First-principles data

Task: estimate the HISS result for O vacancy with added N near the amorphous HfO$_{2}$/amorphous SiO$_{2}$ interface (distance from interface 1 into the amorphous HfO$_{2}$: 2.7 Å) (remark: one site in one model; a metastable level in HSE06; the defect moves or rebonds away from this site; includes a wider rearrangement of the stack; the same calculation in HSE06 missed its lab check).
Answer: (+3/+2) charge transition level above the VBM of amorphous HfO$_{2}$ 2.25 eV and (+2/+1) charge transition level above the VBM of amorphous HfO$_{2}$ 1.91 eV